Simulation summary

transition-state theory on r2SCAN+rVV10 run on amorphous SiO2 surface with an OH density of 4.1 nm⁻², reaction O-H* + HfCl4 → O-HfCl3* + HCl at a full inhibitor layer of 1,2,4-triazole (bound by triazole + OH* → C2H2N3* + H2O; 3.4 per nm²), less one molecule per cell,, surface cell area 1.45 nm², p = 10 Pa (remark: not checked against measurements; one patch of a glass that a learned potential made; the slab has a lower form; with estimated vibrations) finished: Arrhenius activation energy for reaction from the adsorbed state (250 °C) = 0.77 eV, log10(A / s⁻¹) for the reaction from the adsorbed state at 250 °C = 13.1, log10(k/s⁻¹) from the adsorbed state at 250 °C = 5.7, log10 of the rate constant of the reverse reaction in s⁻¹ at 250 °C = 6.3, Arrhenius desorption energy E_des of the gaseous product, T = 250 °C = 0.37 eV, log10(ν_des / s⁻¹) of the gaseous product at 250 °C = 15.6